Calculated properties

We ran r2SCAN+rVV10 on the reaction WOCl4 → WOCl3* + Cl* at a full inhibitor layer of butanethiol (bound by BuSH → C4H9S* + ½ H2; 6.1 per nm²) on clean W(110) (1.48 nm² surface unit cell) (remark: not checked against measurements; the inhibitors move aside, over an unknown barrier; the top may be a constrained point on the way into the layer; the top of the way in, as none of the reaction's own was located) and found that its transition-state energy relative to the separated reactants is 1.92 eV. When the reaction [C5H7O2]* + TiCl4 → Cl* + [C5H7O2]TiCl3* at a full inhibitor layer of acetylacetone (enol) (bound by Hacac + OH* → C5H7O2* + H2O; 2.0 per nm²), less one molecule per cell, on amorphous TiO2 surface with an OH density of 4.1 nm⁻² (1.46 nm² surface unit cell) is calculated with ωB97M-V//r2SCAN+rVV10 (remark: not checked against measurements; from a constrained structure, not a true saddle; one patch of a glass that a learned potential made), the transition-state energy relative to the separated reactants is -0.36 eV and the reaction barrier from the adsorbed state is 0.63 eV. When the reaction Ru(tmm)(CO)3 → Ru(tmm)(CO)2* + CO* (Ru(tmm)(CO)3 = tricarbonyl(trimethylenemethane)ruthenium) at a full inhibitor layer of methanesulfonic acid (bound by MeSO3H → CH3SO3* + ½ H2; 5.6 per nm²) on clean (100) surface of TiN (1.78 nm² surface unit cell) is calculated with optB88-vdW//r2SCAN+rVV10 (remark: not checked against measurements; a surface atom is drawn up, over an unknown barrier; from a constrained structure, not a true saddle; its electronic state is in doubt), the transition-state energy relative to the separated reactants is 5.48 eV, the reaction barrier from the adsorbed state is 5.99 eV and the ΔETS, inhibited minus uninhibited surface, each at its best site is 6.05 eV. We ran optB88-vdW//r2SCAN+rVV10 on the reaction Si-H* + Ru(tmm)(CO)3 → Si-Ru(CO)3(tmm·H)* (Ru(tmm)(CO)3 = tricarbonyl(trimethylenemethane)ruthenium) at a full inhibitor layer of (dimethylamino)trimethylsilane (bound by SiMe3(NMe2) + H* → SiC3H9* + C2H7N; 3.4 per nm²) on 2×1 reconstruction of Si(100) with one OH and one H coadsorbed on each dimer and OH at the same end of every dimer in a row (1.18 nm² surface unit cell) (remark: not checked against measurements; a surface atom is drawn up, over an unknown barrier; an electron may have moved between the precursor and the surface; from a constrained structure, not a true saddle; its electronic state is in doubt; other bonds change too) and found that its transition-state energy relative to the separated reactants is 5.46 eV, its reaction barrier from the adsorbed state is 6.01 eV and its ΔETS, inhibited minus uninhibited surface, each at its best site is 4.46 eV. We ran HSE06-D3(BJ)//r2SCAN+rVV10 on the reaction O-H* + Ru(tmm)(CO)3 → O-Ru(CO)3(tmm·H)* (Ru(tmm)(CO)3 = tricarbonyl(trimethylenemethane)ruthenium) at a full inhibitor layer of bis(dimethylamino)dimethylsilane (bound by SiMe2(NMe2)2 + H* → SiC4H12N* + C2H7N; 2.0 per nm²), less one molecule per cell, on amorphous MoO3 with 4.1 OH per nm² (a model of molybdenum's native oxide) (1.46 nm² cell) (remark: not checked against measurements; an unconfirmed saddle; one patch of a glass that a learned potential made) and found that its transition-state energy relative to the separated reactants is 0.45 eV, its reaction barrier from the adsorbed state is 1.42 eV and its ΔETS, inhibited minus uninhibited surface, each at its best site is 0.46 eV. When the reaction O-[C3H9Si]* + TiI4 → O-TiI3* + [C3H9Si]I at a full inhibitor layer of (dimethylamino)trimethylsilane (bound by SiMe3(NMe2) + H* → SiC3H9* + C2H7N; 0.7 per nm²) on methyl-terminated amorphous SiO2 with residual OH (2.8 Si-CH3 and 1.4 OH per nm²), a model of SiOCH (1.45 nm² surface unit cell) is calculated with HSE06-D3(BJ)//r2SCAN+rVV10 (remark: not checked against measurements; one patch of a glass that a learned potential made; the slab may have a lower form), the transition-state energy relative to the separated reactants is 1.28 eV, the reaction barrier from the adsorbed state is 2.23 eV, the ΔE, separated reactants → adsorbed products is -0.89 eV and the net reaction energy with reactants and products at infinite separation is -0.26 eV. When the reaction O-H* + Hf(NEtMe)4 → O-Hf(NEtMe)3* + HNEtMe (Hf(NEtMe)4 = tetrakis(ethylmethylamido)hafnium) at a full inhibitor layer of ethanol (bound by EtOH + OH* → C2H5O* + H2O; 5.9 per nm²) on amorphous HfO2 surface with an OH density of 6.7 nm⁻² (1.19 nm² surface unit cell) is calculated with r2SCAN+rVV10 (remark: not checked against measurements; a lower path may exist; from a constrained structure, not a true saddle; one patch of a glass that a learned potential made), the transition-state energy relative to the separated reactants is 4.27 eV and the ΔETS, inhibited minus uninhibited surface, each at its best site is 6.43 eV. When the reaction HfCl4 → HfCl3* + Cl* at a full inhibitor layer of butylphosphonic acid (bound by BuPO3H2 → PC4H10O3* + ½ H2; 4.8 per nm²) on clean Pt(111) (1.67 nm² surface unit cell) is calculated with r2SCAN+rVV10 (remark: not checked against measurements; from a constrained structure, not a true saddle; the inhibitors move aside, over an unknown barrier), the transition-state energy relative to the separated reactants is 1.05 eV, the reaction barrier from the adsorbed state is 2.02 eV and the ΔETS, inhibited minus uninhibited surface, each at its best site is 2.73 eV.